CaLaY2Se4 (space group P2/m)
functional: r2SCAN+rVV10
imaginary part of the dielectric constant due to interband transitions at 3 eV: 1.0
imaginary part of the dielectric constant due to interband transitions at 5 eV: 6.4

Y4PtIn12 (space group Im-3m, cubic)
functional: r2SCAN
imaginary part of the dielectric constant due to interband transitions at 0.5 eV: 116
imaginary part of the dielectric constant due to interband transitions at 0.75 eV: 62
imaginary part of the dielectric constant due to interband transitions at 1 eV: 63
imaginary part of the dielectric constant due to interband transitions at 1.25 eV: 43
imaginary part of the dielectric constant due to interband transitions at 1.5 eV: 29
imaginary part of the dielectric constant due to interband transitions at 2 eV: 29